Calculations on an O vacancy with added F (charge +1; 1.8 Å into the amorphous Al2O3 from the interface; nearest its centre are F at 0.0 Å, Al at 1.8 Å and Al at 1.9 Å) in a stack of a-Al2O3 on a-In3GaZn2O8 with PBEsol on HSE06 geometries (remark: atoms' shifts narrowly missed their lab check; one small model of the interface; includes a wider rearrangement of the stack) yield a change in initial-state Zn 2p binding energy caused by the defect at one atom 3.4 Å from its centre of 0.05 eV, a change in initial-state Al 2p binding energy caused by the defect at one atom 3.4 Å from its centre of 0.09 eV, a change in initial-state O 1s binding energy caused by the defect at one atom 3.5 Å from its centre of 0.31 eV and a change in initial-state O 1s binding energy caused by the defect at one atom 3.6 Å from its centre of 0.02 eV.